First-principles data

Formula	System	Method	Remark	BE(Si 2p3/2) relative to E_vac of the surface prior to adsorption (single-line experimental calibration) [eV]	XPS chemical shift of Si 2p3/2 from the substrate component [eV]
(2×1)-reconstructed Si(100) surface with one Si–OH and one Si–H per dimer, all Si–OH on the same side of the row	Si atom (in a molecule with no bond to the surface; bonded to N and 3 C) of intact adsorbed SiMe3(NMe2), at a coverage of 0.85/nm²	PBEsol ΔSCF on r2SCAN+rVV10 geometries	its lab check passed, but had no case like this	105.41	1.70